1. interstitial hydrogen near the interface between Al₂O₃ and Ge(001), 0.7 Å into the amorphous Al2O3 from interface 1, the upper (001) face of Ge against Al2O3, bonded to 1 O at charge +1, bonded to 1 O at charge -1: TASK (remark: one site in one model; includes a wider rearrangement of the stack; the H stays a proton, with its electrons on the stack's own atoms; its depth differs with its charge; the same calculation in HSE06 missed its lab check) energy of the +1/-1 charge transition level above the valence-band maximum of germanium 0.47 eV
2. interstitial oxygen near the interface between HfO₂ and Ge(001), 1.1 Å into the Ge from interface 1, the upper (001) face of Ge against HfO2, bonded to 2 Ge at charge +2, bonded to 1 Ge + 1 Hf at charge -2: TASK (remark: one site in one model; includes a wider rearrangement of the stack; not converged with the cell's size; the same calculation in HSE06 missed its lab check) energy of the +2/0 charge transition level above the valence-band maximum of germanium 0.20 eV
3. interstitial H near the interface of pseudomorphic Ge on Si(001), 0.0 Å into the Si from interface 1, bonded to 1 Ge + 1 Si at charge +1, bonded to 1 Si at charge -1: HISS (remark: one site in one model; the same calculation in HSE06 missed its lab check) energy of the +1/-1 charge transition level above the valence-band maximum of germanium 0.10 eV